First-principles data

| Compound | Symmetry | Case | Functional | Remark | Result |
|---|---|---|---|---|---|
| C | Fd$\bar{3}$m, no. 227 | substitutional zinc impurity, at the chemical-potential limit giving the lowest formation energy, Δμ(Zn) = 0 eV, Δμ(C) = 0.12 eV (elemental references) | r2SCAN with HSE06 band edges | not converged with the cell's size; an unsure finite-size correction; not checked against measurements | charge-state -2 formation energy (E$_{F}$ at the VB maximum) 15.30 eV |
| amorphous In-Ga-Zn oxide (In:Ga:Zn = 2:1:1) | - | O atom (bonded to 1 In, 1 Ga and 2 Zn; 2.84 Å from the defect) at interstitial H (charge -1; as H on metal; nearest metals Zn at 1.6 Å, In at 2.1 Å, Ga at 2.7 Å, Zn at 2.8 Å and In at 3.2 Å) | LAK on r2SCAN geometries | such values missed their lab check; a learned potential made the glass; usually not the lowest form at this charge | C_Q (e²qQ/h) of ¹⁷O 3.01 MHz |
| diamond cubic Si | Fd-3m | interstitial Rh, net spin 2 μB at charge +1 and 1 μB at charge 0 | HISS | this method missed its lab check | (+/0) defect level above the top of the valence band 0.36 eV; (+/0) defect level below the bottom of the conduction band 1.06 eV |
| ZnF$_{2}$ (bulk) | P42/mnm | etch reaction ZnF2(s) + 2 pyridine(g) → ZnF2(py)2(g) (py = pyridine) | ωB97M-V//r2SCAN+rVV10 | only r2SCAN+rVV10 has a lab check's verdict | overall reaction energy per atom removed 0.64 eV |
| amorphous SiO$_{2}$ with 4.1×10¹⁴ OH/cm² | - | reaction O-H* + AlMe2(OiPr) → O-AlMe(OiPr)* + CH4 (AlMe2(OiPr) = isopropoxodimethylaluminium) at a full inhibitor layer of (dimethylamino)trimethylsilane (bound by SiMe3(NMe2) + H* → SiC3H9* + C2H7N; 2.8 per nm²), less one molecule per cell,, 1.45 nm² supercell | optB88-vdW//r2SCAN+rVV10 | not checked against measurements; an unconfirmed saddle; one patch of a glass that a learned potential made; the slab has a lower form | ΔE$_{TS}$ (vs. separated reactants) -0.53 eV; ΔE‡ (from the adsorbed state) 0.66 eV; ΔE$_{TS}$, inhibited minus uninhibited surface, each at its best site 0.62 eV |
| reaction RuO(dmbd)* → RuO* + dmbd* on Ru(10-11) | - | dmbd: 2,3-dimethylbutadiene | harmonic transition-state theory on RPBE//rev-vdW-DF2 | the barrier may be far too high, as the path may not begin at the reactant's lowest pose; an earlier saddle may be higher; only an estimate, as no saddle converged | log10 of the forward rate constant in s⁻¹ at 200 °C -3.9; log10 of the forward rate constant in s⁻¹ at 300 °C -0.9; log10 of the forward rate constant in s⁻¹ at 400 °C 1.1; log10 of the site-normalized backward rate constant in s⁻¹ at unit coverages, 300 °C -1.8 |
| monoclinic HfO$_{2}$ | P2$_{1}$/c, no. 14 | mercury-for-hafnium substitution, N↑ − N↓ equivalent to 1 μB at q = -1 and 0 μB at q = -2 | HISS | the host also self-traps holes; such values missed their lab check | vertical transition energy for radiative hole capture, initial charge state -2 0.90 eV; vertical photoionisation energy for hole release from charge state -1 2.94 eV |
| S substituting for Al at the Σ9 (221)[1-10] symmetric tilt grain boundary in CsCl-type RuAl | - | one solute atom per 0.80 nm² | RPBE | not checked against measurements | Rice-Wang embrittlement energy per solute atom, signed negative for embrittlers and positive for cohesion enhancers, solute at its lowest-energy site on either fracture surface -1.53 eV |
| gas-phase dissociative electron attachment e⁻ + NMe → N + CH3⁻ | - | - | ωB97M-V//ωB97X-D3(BJ) | not checked against measurements | thermochemical threshold at 0 K 3.18 eV |
| homogeneous gas reaction GeH$_{4}$ + OH → GeH$_{3}$ + H$_{2}$O (abstraction route) | - | - | ωB97M-V//ωB97X-D3(BJ) | - | ΔH$_{rxn}$ at 298 K -134.9 kJ/mol; reaction Gibbs energy Δ$_{r}$G at 100 °C and 1 bar -141.5 kJ/mol; reaction Gibbs energy Δ$_{r}$G at 200 °C and 1 bar -143.3 kJ/mol; reaction Gibbs energy Δ$_{r}$G at 300 °C and 1 bar -144.9 kJ/mol; reaction Gibbs energy Δ$_{r}$G at 400 °C and 1 bar -146.5 kJ/mol |
| pristine Al(111) slab | - | band of the Al-Cl stretch of Cl bonded to Al and Mo (mixed with the motion of the slab's own bonds; 3 modes per cell) at the reacting site after the step MoOCl4 → MoOCl3* + Cl*, cell area 1.1 nm² | PBEsol | not checked against measurements; the product may have lower forms | absolute IR intensity A per cell (E-field perpendicular to the surface) 11 km/mol |
| (110) face of germanium capped with hydrogen atoms | - | reaction H(g) + H* → H2(g) (abstraction by a radical) at a surface Ge atom, 1.36 nm² surface cell | HSE06-D3(BJ)//r2SCAN+rVV10 | not checked against measurements | reaction energy ΔE, separated reactants → separated products -1.38 eV; energy of reaction from isolated reactants to adsorbed products, before any product desorbs -1.44 eV; product desorption energy 0.06 eV |
| a-ZrO$_{2}$ on a-SiO$_{2}$ | - | O atom (bonded to 2 Si at 1.63 Å with an angle of 130°; 5.9 Å into the amorphous SiO2 from the interface) in a stack | HSE06 | one small model of the interface | IAO partial charge on O in the ground state -0.91 e |
| Ru occupying Al sites at the coincidence-lattice interface of RuAl(110) against Ta-terminated TaN(0001) (WC structure) | - | TaN strained 1.6% and -0.5% to fit a 6:10 surface-cell match at 24.7°, antisite density one per 1.51 nm² | r2SCAN | not checked against measurements; an idealized interface, with no sites tried inside the TaN | solute segregation energy to the energetically preferred site from a substitutional site in bulk RuAl (negative if bound) -0.75 eV |
| (0001) surface of β-Si$_{3}$N$_{4}$ covered by 6.0 NH$_{2}$ and 6.0 NH per nm² | - | reaction N-H* + Sn(NMe2)4 → N-Sn(NMe2)3* + HNMe2 (first ligand exchange), 1.50 nm² surface cell | HSE06-D3(BJ)//r2SCAN+rVV10 | not checked against measurements; includes a rearrangement after desorption | product desorption energy -0.50 eV |
| La-for-Zr substitution at the (100)-plane 180° ferroelectric domain wall in o-phase (Pca2_1) ZrO$_{2}$ | - | tetragonal mode in phase across the wall, in-register polar layers, -1 charge state, defect position (0, 0, 0) in nonpolar parent cell units, one defect every 51 Å² of wall, non-crossing wall motion (O within its cation tetrahedron) | PBEsol on r2SCAN+rVV10 geometries | not checked against measurements; the wall slides freely from some places; the fixed cell favours places midway through a step; depends on the cell's width; uncorrected for its images' field, which can attract the wall | overall energy barrier for the domain wall to pass the defect, easier direction 0.340 eV; ΔE$_{barrier}$ for the DW to pass the defect, overall, harder direction 0.347 eV |
| beta-Ga$_{2}$O$_{3}$ | C2/m, no. 12 | defect pair of a fluorine-for-oxygen substitution and a nitrogen-for-oxygen substitution, charge +1, spin 1/2, on the O site with 3 Ga at a mean 1.91 Å and the O site with 3 Ga at a mean 1.87 Å, about C1 symmetry, nucleus: Ga with 4 O at 1.83 to 1.89 Å, 3.41 Å from the atom with the most spin | HSE06 | - | ⁶⁹Ga quadrupolar coupling constant C$_{Q}$ 19.7 MHz; asymmetry of the EFG tensor 0.55; net unpaired spin inside the atomic Voronoi polyhedron -0.001 electrons; p-projected spin magnetization within the atom's PAW sphere -0.001 electrons |
| 2H-MoS$_{2}$ | P6$_{3}$/mmc, no. 194 | aluminum-for-molybdenum substitution | HSE06 | not checked against measurements | upper limit of the stable charge-state range 0.00 e |
| Ir(111), with a quarter layer of O in fcc hollows (2×2) | - | C atom (bonded to 3 H and N; C-N 1.45 Å; one of 4 alike) of intact adsorbed ZrCp(NMe2)3, coverage 0.98 per nm² | PBEsol ΔSCF on r2SCAN+rVV10 geometries | its lab check passed, but had no case like this; the hole is probably overscreened in this small cell; a charge-transfer final state, so the main line may lie higher | E$_{B}$(C 1s) (E$_{F}$ = 0, calibrated to one experimental line) 285.36 eV |
| Cu at the Σ3 (112)[1-10] symmetric tilt grain boundary (coherent twin) in bcc Mo | - | substituting for Mo, 1.37 solute atoms per nm² | LAK + Landauer transport | the same calculation in r2SCAN missed its lab check on pure metals' clean boundaries; may not be converged | change in specific resistance relative to the clean grain boundary 0.070 fΩ m²; area-specific resistance 0.747 fΩ m²; 1 − T̄ (T̄ = mean electron transmission probability) 46.3 %; specific Landauer conductance (per unit area) 0.6197 ×10¹⁵ S/m² |
| t-HfO$_{2}$:Sc (P42/nmc) with 6.25% Sc on the cation sublattice and 1.56% charge-compensating V_O on the O sublattice | - | zero pressure, one Hf$_{30}$Sc$_{2}$O$_{63}$ SQS | r2SCAN | not checked against measurements; the tetragonal cell has distorted in this method | min(a$_{pc}$, b$_{pc}$, c$_{pc}$) 5.064 angstrom; length of the middle pseudocubic axis 5.093 angstrom; longest pseudocubic axis 5.182 angstrom |
| GaN | P6$_{3}$mc, no. 186 | ordered alloy with cadmium at a site fraction x = 1/8 on the gallium sublattice, wurtzite-type, uncharged Ga$_{7}$CdN$_{8}$ cell in space group P3m1, under pure shear stress along [$\bar{1}$2$\bar{1}$0] on (10$\bar{1}$0), remaining stresses relaxed | r2SCAN | run without spin, though a magnetic state lies lower at the highest stress | strain perpendicular to the slip plane at a shear strain of 21% 2.2 %; strain perpendicular to the slip plane at a shear strain of 24.5% 2.9 %; strain perpendicular to the slip plane at a shear strain of 28% 3.5 % |
| InGaZnO$_{4}$ (amorphous) | - | Zn atom (bonded to 4 O; 2.99 Å from the defect) at an O vacancy (charge +2; the missing O was bonded to 1 In, 1 Ga and 1 Zn; nearest metals In at 1.7 Å, Zn at 2.1 Å, Zn at 3.0 Å, Ga at 3.1 Å and Ga at 3.4 Å) | LAK on r2SCAN geometries | such values missed their lab check; a learned potential made the glass; includes a lasting rearrangement of the glass | ⁶⁷Zn quadrupole coupling constant (C_Q) 22.6 MHz |
| breakdown of CHCHCHCC already adsorbed on copper (111) into CHCHCC* and CH* | - | - | optB88-vdW//rev-vdW-DF2 | not checked against measurements | reaction energy at infinite separation of the adsorbed species 1.42 eV |